Computed values

Calculations on Pd migration by the vacancy mechanism in V2N (space group P-31m) (on V's site, paired with a vacancy of V, rich limits set by the pure elements or spontaneous vacancies, ignoring other compounds) with RPBE on r2SCAN geometries (remark: the same calculation in r2SCAN missed its lab check; diffusion in real samples may be far faster) yield an Ea for diffusion, equilibrium cv, V-rich of 4.70 eV and an Ea for diffusion, equilibrium cv, N-rich of 3.43 eV.

Calculations on a Si atom (bonded to 4 C at 1.88 to 1.91 Å; 3.7 Å from the defect's centre; 1.9 Å into the 4H-SiC from the interface) at interstitial H (charge -1; 5.5 Å into the 4H-SiC from the interface) in a stack of SiO2 layer on the 4H-SiC(1-100) surface with HSE06 ΔSCF (remark: atoms' shifts narrowly missed their lab check; one small model of the interface; the frozen core made Si's shifts 12% too large in test molecules) yield a Si 2p XPS peak shift toward higher binding energy relative to the mean line inside defect-free 4H-SiC of -0.17 eV.

With r2SCAN+rVV10, we obtain for a C atom (in C2F2; bonded to F and C, and to N of the surface) of reacted hexafluorobutadiene (split into C2F3 (on N and Si), C2F2 (on N and Si) and F (on Si)) on bare β-Si3N4(0001) (coverage 0.67 per nm²) (remark: the surface is metastable, as it has a lower form; other products may be lower) a d(C–F) of 1.34 Å, a d_C-C of 1.35 Å, a r(C_ads–N_surf) of 1.38 Å and a height above the topmost non-hydrogen atom of the adsorbate-free surface of 0.9 Å.

Calculations on the etch step (*O)2Si(OH)2 + H2O(g) → (*O)Si(OH)3 + *OH (H2O breaking the Si-O back bond, with a neighbouring group of the surface as the proton's relay; once the site has reacted with 1 H2O) on a-SiO2 (1.4 free OH nm⁻²) (initial d(Si-O) = 1.61, 1.62, 1.63, 1.63 Å at the reacting Si, 1.63 Å bond broken, cell area 1.45 nm²) with r2SCAN+rVV10 (remark: one patch of a glass that a learned potential made; one site of one small amorphous model; the surface is metastable, as it has a lower form) yield an energy of the highest occupied state of the initial slab, referenced to vacuum of -7.64 eV, a slab conduction band minimum (CBM) including surface states, relative to vacuum, before reaction of -1.88 eV and a shift in the cell's outward dipole moment in the adsorbed-product state, referenced to the surface before the step of -0.13 e Å.

With optB88-vdW on rev-vdW-DF2 geometries, we obtain for an ordered monolayer of the phosphonic acid C12H24F3O3P (R-PO(OH)2 → RPO3H* + ½ H2, R = 12,12,12-trifluorododecyl) on bare Ni(111) (3.21 molecules per nm², 1 per cell) (remark: not checked against measurements; uncertain by about 0.2 μB) an adsorbate-induced shift in the spin moment of the FM slab of 0.1 μB per molecule.

Calculations on cyclo[CH(SiI)CHCHCHCH]* → cyclo[CH(Si)CHCHCHCH]* + I* over Si-terminated C49-TiSi2(021) in the a < c < b axis setting with RPBE//rev-vdW-DF2 (remark: not checked against measurements) yield a ΔrE for separately adsorbed species of -0.56 eV.

With ωB97M-V//r2SCAN+rVV10, we obtain for B2H6-adsorbed hydroxylated bixbyite In2O3 (111) surface, 3.4 bridging OH groups/nm² (molecularly adsorbed at 0.56 per nm²) (remark: not checked against measurements; at best metastable, as a reacted form is lower in r2SCAN+rVV10) an adsorption energy E_ads (negative = exothermic) of -0.49 eV.

Calculations on La on the Zr site in HfZrO4 (space group Pc) (spin-polarized, total moment 1 μB at charge state 0 and 0 μB at charge state -1) with HISS (remark: the same atoms are lower as another defect) yield a configuration-coordinate difference ΔQ between the q = 0 and q = -1 equilibrium geometries of 2.94 amu^½ Å and a peak atomic displacement for the 0/-1 charge-state pair of 0.25 Å.

With r2SCAN, we obtain for Pt diffusion via vacancies in CuAl2 (space group I4/mcm) (begun from Pt on an Al site and an Al vacancy, lowest pair configuration with Pt relocated to an Cu site) a μ(Pt) at the transition state of 0 Bohr magnetons, a defect relaxation volume in the saddle-point configuration of -7.9 Å^3, a shortest Pt–Al separation in the transition-state geometry of 2.48 Å and a shortest Pt–Cu separation in the transition-state geometry of 2.52 Å.

Calculations on the band of the symmetric B-Cl stretch of Cl bonded to B (mixed with the Si-B stretch of B bonded to two Cl and Si; the higher in wavenumber of 2 such; one mode per cell) at the reacting site after the step Si-H* + BCl3 → Si-BCl2* + HCl on H-terminated Si(100)-(2×1) (one H per dimer atom) (cell area 1.2 nm²) with rev-vdW-DF2 (remark: the product may have lower forms) yield a harmonic vibrational wavenumber ν̃ of 840 cm-1.

Calculations on gaseous SbMe2(OSiMe3) (name: dimethyl(trimethylsiloxo)antimony) with G0W0@ωB97X-D3(BJ)//ωB97X-D3(BJ) (remark: not checked against measurements) yield an ionization energy of occupied level 2, counted from the highest, degenerate levels grouped of 10.0 eV, an ionization energy of occupied level 3, counted from the highest, degenerate levels grouped of 10.5 eV, an ionization energy of occupied level 4, counted from the highest, degenerate levels grouped of 10.8 eV, an ionization energy of occupied level 5, counted from the highest, degenerate levels grouped of 12.2 eV, an ionization energy of occupied level 6, counted from the highest, degenerate levels grouped of 12.5 eV and an ionization energy of occupied level 7, counted from the highest, degenerate levels grouped of 13.4 eV.

Calculations on boundary diffusion of the substitutional-Cl/Ru-site-vacancy pair along the Σ3 (112) symmetric tilt boundary with [1-10] tilt axis in CsCl-type RuAl with PBEsol (remark: not checked against measurements) yield a point-defect segregation energy from bulk RuAl (negative if exothermic) of -1.58 eV.

Calculations on an O atom (bonded to 1 In, 1 Ga and 1 Zn; 2.94 Å from the defect) at interstitial H (charge -1; as H on metal; nearest metals Zn at 1.7 Å, In at 1.8 Å, Ga at 2.8 Å, Ga at 2.9 Å and Ga at 3.4 Å) in amorphous indium gallium zinc oxide with an atomic ratio of In:Ga:Zn = 1:4:1 with r2SCAN (remark: not checked against measurements; a learned potential made the glass; usually not the lowest form at this charge; without the cell's charged background, about 0.2 eV higher per unit of positive charge; with the core hole its sign may differ) yield an O 1s binding energy shift in the initial-state approximation, relative to the O mean in the pristine film of -0.29 eV and an O 1s binding energy shift in the initial-state approximation, relative to the same atom without the defect of -0.22 eV.

Calculations on a bilayer of α-In2Se3-type Al2Se3 (fourfold side down) sliding from AbBcA BaAcB to AbBcA CbBaC stacking (stacking listed bottom to top, anions in uppercase) with optB86b-vdW (remark: not checked against measurements; rough, as the gap is nearly or fully closed; sensitive to the choice of valence shells; a change to the β form may be easier than sliding) yield a sliding barrier (out of AbBcA BaAcB stacking) of 15.67 meV per unit cell, a sliding barrier per area (out of AbBcA BaAcB stacking) of 1.279 meV/Å² and a sliding barrier (out of AbBcA CbBaC stacking) of 13.76 meV per unit cell.

With HSE06 on r2SCAN geometries, we obtain for an O atom (bonded to 3 In and 1 Zn; 2.68 Å from the defect) at an O vacancy (charge +2; the missing O was bonded to 4 In; nearest metals In at 2.1 Å, In at 2.3 Å, In at 2.5 Å, In at 2.6 Å and In at 3.3 Å) in non-crystalline In-Zn oxide of metal composition In:Zn = 2:1 (remark: such values missed their lab check; a learned potential made the glass) a ¹⁷O C_Q of 4.99 MHz.

Calculations on Ga diffusion via vacancies in Ti2CN (space group I41/amd) (atomically ordered alloy, impurity substituting for titanium and paired with a vacant titanium site) with RPBE on r2SCAN geometries (remark: the same calculation in r2SCAN missed its lab check; diffusion in real samples may be far faster) yield a diffusion activation energy at the equilibrium vacancy concentration, bulk Ti reference of 8.92 eV.

Calculations on the Ga–vacancy complex (Ga(Si)–V(Ge)) in zinc-blende SiGe (space group F-43m) (alloy with ordered site occupancy, spin-only moment 0 μ_B at charge state +1, 1 μ_B at charge state 0) with HISS (remark: the same atoms are lower as another defect; such values missed their lab check) yield a ΔE_rel at q = +1, initial geometry q = 0 of 0.18 eV, a Huang–Rhys factor S for relaxation in charge state +1 from the geometry of charge state 0 of 15, an effective harmonic phonon energy of the q = +1 potential energy curve in the +1/0 configuration coordinate diagram of 12 meV, a ΔE_rel at q = 0, initial geometry q = +1 of 0.06 eV, a Huang–Rhys factor S for relaxation in charge state 0 from the geometry of charge state +1 of 6.5 and an effective harmonic phonon energy of the q = 0 potential energy curve in the +1/0 configuration coordinate diagram of 10 meV.

With RPBE//r2SCAN+rVV10, we obtain for the reaction Al* + DME(g) → Al(DME)* (DME = 1,2-dimethoxyethane) at the added Al atom (originally bonded to 5 F) on α-AlF3(01-12) with one added AlF3 unit (1.92 nm² cell) (remark: not checked against measurements; a state may be metastable) an energy change on ligand uptake of -0.85 eV.

With CCSD(T)//ωB97X-D3(BJ), we obtain for the gas-phase dissociative electron attachment e⁻ + AsMe2(OtBu) → AsMe2 + OtBu⁻ (remark: not checked against measurements) a thermochemical threshold at 0 K of 1.35 eV.

With r2SCAN on HSE06 geometries, we obtain for the Al–Ta complex (Al(Hf)–Ta(Hf)) in monoclinic HfO2 (charge +1, spin 1/2, about C1 symmetry, nucleus: O with 3 Hf at 2.03 to 2.16 Å, 2.76 Å from the atom with the most spin) (remark: a lower, rearranged state exists; in a test radical the isotropic part was over 25% off the all-electron value) an isotropic ¹⁷O HFCC of -11.1 MHz and an anisotropic part b of the ¹⁷O hyperfine interaction (A∥ = a_iso + 2b) of -9.30 MHz.

With LC-ωPBE-D3(BJ)/SMD//B3LYP-D4, we obtain for H3PO4-promoted Si–O bond cleavage by water in the aluminum silicate cluster SiF3-OAl(OH)2(H2O) in aqueous solution (extra explicit waters: 3, etchant: 1 M, mechanism: associative) (remark: this method missed its lab check; the metal has fewer neighbors than in many solids, so may react far more easily than its film; the metal may hold too few waters; forms with a further bridge, which can be much lower, were left out) a ΔG‡(25 °C, largest rise from reactants or any earlier minimum) of 47.1 kJ/mol and a decadic logarithm of the Eyring–Polanyi rate per bond in s⁻¹ at 25 °C with etchant at 1 mol dm⁻³ of 4.5.

Calculations on a Ga atom (bonded to 4 O; 3.20 Å from the defect) at interstitial H (charge +1; as a hydroxyl; nearest metals Ga at 2.4 Å, Zn at 2.4 Å, Zn at 2.5 Å, Ga at 2.6 Å and Zn at 2.7 Å) in non-crystalline Ga-Zn oxide of metal composition Ga:Zn = 1:5 with LAK on r2SCAN geometries (remark: such values missed their lab check; a learned potential made the glass) yield a ⁷¹Ga QCC (C_Q) of -14.3 MHz.

With PBEsol on r2SCAN+rVV10 geometries, we obtain for a (111) superlattice of perovskite CaTiO3 and CaHfO3 (3 and 1 cation planes in turn, stress-free, space group P21/c, pseudocubic axes a ≤ b ≤ c) (remark: not checked against measurements) a mean Born dynamical charge of calcium in the a direction of 2.40 e, a mean Born effective charge Z*bb of Ca of 2.45 e, an average Born effective charge of Ca along the c axis of 2.45 e, a mean Born dynamical charge of titanium in the a direction of 6.69 e, a mean Born effective charge Z*bb of Ti of 6.62 e and an average Born effective charge of Ti along the c axis of 6.62 e.

With r2SCAN, we obtain for m-phase Hf0.25Zr0.75O2 (P21/c) with a titanium content of 6.25% of all cations (cell and ions relaxed to zero stress, single Zr23Hf7Ti2O64 SQS cell) (remark: not checked against measurements) a shortest pseudocubic lattice parameter of 5.125 Å, an intermediate pseudo-cubic cell parameter of 5.194 Å and a longest edge of the pseudocubic cell of 5.314 Å.